At the r²SCAN level, Ca2Al2SiO7 (P21) shows a r2SCAN gap without the coupling of 5.11 eV. Measurements on Ca2Al2SiO7 (tetragonal, P-421m) find an optical gap of 5.74 eV (powder, host absorption edge, undoped, diffuse reflectance).
According to r²SCAN, Na2GaRhO4 (P2/m) has a r2SCAN gap without the coupling of 1.85 eV.
According to r²SCAN, MgSeO₄ (I-4) has a r2SCAN gap without the coupling of 5.02 eV.
At the r²SCAN level, YAsTe (Pnma) shows a r2SCAN gap without the coupling of 0.37 eV.
According to r²SCAN, Rb5Cl2F3 (C2/m) has a r2SCAN gap without the coupling of 5.79 eV.
At the r²SCAN level, TaK₂F₇ (P2₁/c) shows a r2SCAN gap without the coupling of 6.39 eV.
According to r²SCAN, ordered Rb₀.₅K₂.₅As (P3m1) has a r2SCAN gap without the coupling of 0.49 eV.
At the r²SCAN level, NaMg₃H₂As₃O₁₂ (C2/c) shows a r2SCAN gap without the coupling of 4.49 eV.
At the r²SCAN level, CuNa₄KO₂Te (P4/mmm) shows a r2SCAN gap without the coupling of 1.78 eV.
According to r²SCAN, Al₁₂CaO₁₉ (P6₃mc) has a r2SCAN gap without the coupling of 5.42 eV.
At the r²SCAN level, BaAgZr2F11 (I41/a) shows a r2SCAN gap without the coupling of 4.09 eV.
According to r²SCAN, HgSrSiS₄ (Ama2) has a r2SCAN gap without the coupling of 2.27 eV.